{"compound": "Si(111) covered by 1 ML Cl (one per top Si atom)", "system": "etch step H(g) → H (on its neighbour Si), with none of the surface's bonds parted (the first reaction of H• near the Si-Si back bond of (*Si)3SiCl), 1.15 nm² surface cell", "method": "r2SCAN+rVV10", "remark": "this method missed its lab check on barriers; another bond may react more easily; semilocal DFT tends to lower or remove radicals' barriers; the saddle may be that of another motion", "ΔE‡ relative to the adsorbed state [eV]": 0.19, "energy of the TS referenced to the separated reactants [eV]": 0.13, "reverse activation energy [eV]": 0.55, "overall barrier height, max(E_j − E_i) for state j after state i [eV]": 0.19}
{"compound": "methylated amorphous SiO2 (a model of SiOCH), with 2.8 Si-CH3 and 1.4 OH per nm²", "system": "reaction O-H* + SiH2(NEt2)2 → O-SiH2(NEt2)* + HNEt2 (SiH2(NEt2)2 = bis(diethylamino)silane), 1.45 nm² cell", "method": "optB88-vdW//r2SCAN+rVV10", "remark": "r2SCAN+rVV10 missed its lab check on barriers; a higher saddle may lie on the way; one patch of a glass that a learned potential made; the slab may have a lower form", "ΔE‡ (from the adsorbed state) [eV]": 0.41, "transition-state energy referenced to the reactants at infinite separation [eV]": -0.88}